Calculated properties

## In-Ga-O in the amorphous phase (In:Ga at. ratio 2:1), In atom (bonded to 5 O; 3.55 Å from the defect) at an O vacancy with one H 4.1 Å away (charge -1; as H on metal; the missing O was bonded to 1 In and 2 Ga; the metals nearest to the vacant site are In at 1.6 Å, In at 1.6 Å, In at 2.9 Å, In at 3.2 Å and Ga at 3.5 Å)
r2SCAN results
remark: not checked against measurements; a learned potential made the glass; metals trap two of the electrons, and in HSE06 such forms are almost never as stable as charge +1; without the cell's charged background, about 0.2 eV higher per unit of positive charge; with the core hole its sign may differ
initial-state In 1s core-level shift (CLS) from the mean In binding energy in the defect-free film: 0.14 eV
In 1s BE shift (initial state only, same atom, defective minus pristine): -0.08 eV